{"compound": "MnCo6", "space_group": "Cmcm", "method": "GGA-PBE", "remark": "doubtful", "net magnetic moment [μB per atom]": 0.93}
{"compound": "cobalt bromide (CoBr2)", "system": "ultrathin sheet", "method": "GGA-PBEsol", "work function [eV]": 5.67}
{"compound": "BaCaSn2O6", "space_group": "P4/mmm", "method": "r²SCAN", "volume [Å³ per atom]": 13.6}
{"compound": "YSc3Al2N6", "space_group": "C2", "method": "r²SCAN", "volume [Å³ per atom]": 11.0}
{"compound": "Al4PAs3", "space_group": "Pmm2", "system": "-2.4% (001) biaxial strain", "method": "r²SCAN", "remark": "doubtful", "hole mass (harmonic mean over directions) [m_e]": 0.418}
{"compound": "Hf3TiS8", "space_group": "P-4m2", "system": "using the Hf3ZrS8 cell parameters", "method": "GGA-PBE", "hole mass (harmonic mean over directions) [m_e]": 0.327}
{"compound": "TeSe11", "space_group": "C2", "method": "PBE+D3(BJ)", "calculated smallest direct gap [eV]": 0.371}
{"compound": "KCuNbN2", "space_group": "P-4m2", "method": "r²SCAN", "density of states within about 0.2 eV of the Fermi level [states/eV per atom]": 0.501}